formula & space group & method & near-Fermi-level density of states (DOS, window half-width ≈ 0.2 eV) [states/eV per atom] \\
\hline
YNi₂ & Fd-3m, no. 227 & hybrid DFT (HSE06) & 0.258 \\